Calculated properties

intermetallic NbNi$_{8}$, (100)-oriented film, about 11 Å thick ({110} on the underlying cubic axes), with Cu for the outermost Ni
functional: r2SCAN meta-GGA
density of states within about 0.2 eV of the Fermi energy: 0.778 states/eV per atom
DOS spin polarization near E$_{F}$: -50.66 %
maximum local spin moment: 0.483 μ_B

HfTaW2Si2 in Fmm2
functional: PET-MAD-S 1.6 (machine-learned potential)
ΔE$_{f}$: -0.40 eV atom⁻¹

tetragonal Hf$_{2}$FeIr$_{2}$CoGa$_{2}$ in P-4m2
functional: vdW-DF
density of states within about 0.4 eV of the Fermi energy: 0.394 states/eV per atom
DOS spin polarization near E$_{F}$: -2.22 %
maximum local spin moment: 0.949 μ_B

Ti4InN2S in P-6m2, Tl substituting for In, 1 in 4
functional: r2SCAN+D3(BJ)-ATM
density of states within about 0.4 eV of the Fermi energy: 0.482 states/eV per atom

orthorhombic intermetallic LaRhIn$_{2}$ in Cmcm, (001) face, 7.9 Å film
functional: DFT (PBEsol)
work function: 3.85 eV

trigonal intermetallic Mg$_{3}$Pd$_{4}$Al$_{2}$ in P-3m1, neutral missing Mg atom (VMg) (8-fold site), 36-atom cell, from the pure elements
functional: r2SCAN meta-GGA
formation energy E$_{f}$: 1.99 eV

orthorhombic ScAgTe$_{2}$O$_{8}$ in Cmmm, (010) face, 10.7 Å film
functional: DFT (PBEsol)
work function: 5.85 eV

tetragonal intermetallic FeCo$_{3}$Pt$_{4}$ in I4/mmm, neutral Co on the Fe site (CoFe), 32-atom cell
functional: r2SCAN meta-GGA
average outward breathing displacement of the defect's nearest neighbours: -0.002 Å
maximum change in position of a host atom: 0.017 Å

orthorhombic intermetallic BaMg$_{5}$Ga$_{2}$ in Immm, (100) face, 11.2 Å film
functional: mBEEF
work function: 3.37 eV

monoclinic gold oxide AuO in C2/c, (001) face, 10.2 Å film
functional: r2SCAN meta-GGA
work function: 5.93 eV

PdTeI$_{2}$, two-dimensional structure
functional: HSE06 hybrid DFT
computed largest energy gap near the Fermi level: 0.767 eV
computed occupied-unoccupied gap: 0.767 eV

cubic ordered Ta$_{0.4375}$Nb$_{0.5625}$ in Pm-3m, neutral missing Nb atom (VNb) (next to 8 Nb), 32-atom cell, Nb-rich
functional: DFT (PBEsol)
formation energy E$_{f}$: 2.68 eV